nickel hydride (NiH) (space group P6_3/mmc, no. 194) by r2SCAN meta-GGA -> resistivity ρ at 300 K 6 uOhm cm
RbBiCl3F (space group Pmma, no. 51) by r2SCAN+rVV10 (remark: without LO-TO splitting) -> highest optical phonon frequency at Γ 247 cm-1